With LDA, we obtain for PdRbCsBrCl₅ (No. 44) (remark: doubtful: it includes the strain energy of another functional's geometry) an alloy formation enthalpy from the F4̄3m parent compounds CsRbPdCl₆ and CsRbPdBr₆ of 2.758 meV per atom.